GeSi11 in No. 25 | HSE06 | calculated minimum vertical band gap: 1.289 eV
CuNa5O4 in No. 12 | HSE12s | calculated minimum vertical band gap: 2.857 eV
LaAuSe2 in Pnnm, -4.5% biaxial strain in the (010) plane, other dimensions held | HSE06 | calculated minimum vertical band gap: 2.092 eV | E_strain: 35.01 meV atom⁻¹ | half-trace of the in-plane stress tensor (compression negative): -4.750 GPa
Pb5GeSe6 in C2/m | SOGGA11-X | calculated minimum vertical band gap: 2.201 eV
Pb3Te5Zn2 in No. 119 | B3PW91 | calculated minimum vertical band gap: 1.550 eV
AgAuIn2S4 in No. 82 | GAM | calculated minimum vertical band gap: 0.372 eV
Na2RbSe4Ta in No. 121, at p = 8 GPa | LC-ωPBE+SOC | calculated minimum vertical band gap: 7.195 eV
Cd3Zn3S2Te4 in P3m1, +1.12% shear strain between [1-100] and [0001] | CAM-B3LYP | calculated minimum vertical band gap: 3.383 eV | E_strain: 0.212 meV atom⁻¹ | shear stress: 0.209 GPa
Al6As2P3Sb in No. 156, in the unit cell of Ga6P3As2Sb | HSE06 | calculated minimum vertical band gap: 1.162 eV
Cs2Na2CdP2 in R-3m | HSE06 | calculated minimum vertical band gap: 1.502 eV
Br2Se2Ti in No. 12, in the unit cell of ZrSe2Br2 | HSE06+D3 | calculated minimum vertical band gap: 1.812 eV
LaO8V2Y in No. 82, (100) in-plane biaxial strain of -2% | HISS | calculated minimum vertical band gap: 5.180 eV
HfPtSe6Zr in No. 8 | DD-RSH-CAM | calculated minimum vertical band gap: 1.271 eV
BiCa2OSbSr2 in No. 107, +2% uniaxial deformation along [001] | BLYP | calculated minimum vertical band gap: 1.078 eV
AgClSeSr in No. 129 | PBEsol | calculated minimum vertical band gap: 1.127 eV
AgN2P in No. 122 | HSE06 | calculated minimum vertical band gap: 4.158 eV
KScTe2 in No. 164 | GW (G0W0 from r²SCAN) | calculated minimum vertical band gap: 2.549 eV
AuLa5S8 in No. 82 | B1WC | calculated minimum vertical band gap: 2.476 eV
Ag2HgS3SeSi in No. 8 | r2SCAN | calculated minimum vertical band gap: 0.874 eV
Au2Se3Si in No. 36, in the unit cell of Au2SiS3 | DD-RSH-CAM | calculated minimum vertical band gap: 2.510 eV
Ge3HfO8 in No. 12 | HSE06 | calculated minimum vertical band gap: 3.956 eV
cubic zinc telluride | PBEsol+D3(BJ) | calculated minimum vertical band gap: 1.445 eV [expt.: band gap 2.2 eV (sphalerite)]
La6MoO12 in No. 148, at p = 2 GPa | PBEsol | calculated minimum vertical band gap: 2.454 eV
Al2RuZr in No. 216 | r2SCAN | calculated minimum vertical band gap: 0.450 eV
AlBN2 in No. 115 | DD-r²SCANH | calculated minimum vertical band gap: 5.179 eV
HfSSe in No. 156, at p = 1 GPa | HSE06+D3(BJ) | calculated minimum vertical band gap: 1.759 eV
Cs3CuRb2Sb2 in No. 166 | GW (G0W0 from PBEsol) | calculated minimum vertical band gap: 1.924 eV
C2F6O3 in No. 2, at p = 1.5 GPa | DD-RSH-CAM | calculated minimum vertical band gap: 12.93 eV
AgAlCd2Te4 in No. 121, (001) in-plane biaxial strain of +3% | DD-RSH-CAM | calculated minimum vertical band gap: 1.840 eV
CdLi2SSe2SiTe in No. 8, (001) in-plane biaxial strain of +2.4% | LDA | calculated minimum vertical band gap: 1.431 eV
Hf2PtSe3Te3 in Cm | vdW-DF-C09 | calculated minimum vertical band gap: 0.381 eV
C4HfSi3 in No. 160 | LAK | calculated minimum vertical band gap: 1.883 eV